cubic palladium diselenide, substitutional Mn on the Pd site (MnPd), substituted fraction x = 1/8
functional: PET-OMat-S (machine-learned potential)
ΔE_sub: -0.34 eV